r²SCAN ΔSCF on r²SCAN+rVV10 geometries gives a Si atom (bonded to N and 3 C; one of 2 alike) of intact adsorbed SiMe3(NHSiMe3) on bare α-Al2O3(0001) (coverage 0.73 per nm²) (remark: not checked against measurements) a core-level Si 2p3/2 binding-energy shift (relative to Si bonded to N and 3 C in gaseous SiMe3(NHSiMe3)) of 0.38 eV, an initial-state part of the Si 2p3/2 shift (relative to Si bonded to N and 3 C in gaseous SiMe3(NHSiMe3)) of 1.20 eV and a final-state (screening) part of the Si 2p3/2 shift (relative to Si bonded to N and 3 C in gaseous SiMe3(NHSiMe3)) of -0.82 eV.
PBEsol ΔSCF on r²SCAN+rVV10 geometries gives a Si atom (bonded to 3 C and Cl) of intact adsorbed SiMe3Cl on Mo(110) surface with a 1/2 ML (2×1) oxygen overlayer in threefold sites (coverage 0.89 per nm²) (remark: not checked against measurements; at best metastable, as a reacted form is lower) a core-level Si 2p3/2 binding-energy shift (relative to Si bonded to 3 C and Cl in gaseous SiMe3Cl, after adding the adsorbate-free surface's work function) of -0.46 eV.
r²SCAN ΔSCF on r²SCAN+rVV10 geometries predicts that a Si atom (bonded to 3 H and N) of intact adsorbed SiH3(NiPr2) on bare Ru(0001) surface (coverage 0.99 per nm²) (remark: not checked against measurements; at best metastable, as a reacted form is lower; the hole is probably overscreened in this small cell; a charge-transfer final state, so the main line may lie higher) has a core-level Si 2p3/2 binding-energy shift (relative to Si bonded to 3 H and N in gaseous SiH3(NiPr2), after adding the adsorbate-free surface's work function) of -0.33 eV and a final-state (screening) part of the Si 2p3/2 shift (relative to Si bonded to 3 H and N in gaseous SiH3(NiPr2), after adding the adsorbate-free surface's work function) of -1.54 eV.
r²SCAN ΔSCF on r²SCAN+rVV10 geometries predicts that a Si atom (in C3H8ClOSi; bonded to O, C and Cl, and to O of the surface) of the adsorbed product of the step O-Si(nPr)Cl2* + H2O → O-Si(nPr)Cl(OH)* + HCl (earlier: Si(nPr)Cl3 binds at O-H and loses Cl as HCl) on OH-terminated amorphous SiO2 (4.1 OH nm⁻²) (coverage 0.69 per nm²) (remark: not checked against measurements; one small patch, and a learned potential made the glass; the surface is metastable, as it has a lower form; the product may have lower forms) has a core-level Si 2p3/2 binding-energy shift (relative to Si bonded to C and 3 Cl in gaseous Si(nPr)Cl3) of -0.82 eV, an initial-state part of the Si 2p3/2 shift (relative to Si bonded to C and 3 Cl in gaseous Si(nPr)Cl3) of -0.60 eV and a final-state (screening) part of the Si 2p3/2 shift (relative to Si bonded to C and 3 Cl in gaseous Si(nPr)Cl3) of -0.22 eV.